First-principles data

tetragonal PdCo$_{3}$ [I4/mmm], (100) facet, 5.4 Å thick
functional: DFT (PBEsol)
work function: 4.88 eV

TaPdNiTe3, sheet
functional: r2SCAN meta-GGA
work function: 4.67 eV